First-principles data

r2SCAN run on Ca2NiP2 in C2/m finished: bulk modulus K = 75 GPa
r2SCAN run on YMg2Au4Zn in R-3m finished: bulk modulus K = 92 GPa
r2SCAN run on MnFe2Ge2 in Pmma finished: bulk modulus K = 111 GPa
r²SCAN+rVV10 run on AgSn3Se4 in Cmmm finished: bulk modulus K = 62 GPa
r2SCAN run on HfZr3In2C2 in P3m1 finished: bulk modulus K = 129 GPa
r2SCAN run on Ru2MnAl in P4/mmm finished: bulk modulus K = 217 GPa
r²SCAN+rVV10 run on C14H10ClN3S2 in P21 finished: bulk modulus K = 14 GPa
r²SCAN+U+rVV10 run on CsNiI3 in P63/mmc finished: bulk modulus K = 17 GPa
r2SCAN run on Y2Co2Cu in Immm finished: bulk modulus K = 92 GPa
r2SCAN run on Zr3TiC2Se2 in P3m1 finished: bulk modulus K = 161 GPa
r²SCAN+U run on SrCrTi(PO4)3 in R3c finished: bulk modulus K = 135 GPa
r2SCAN run on Nd2SnS5 in Pbam finished: bulk modulus K = 76 GPa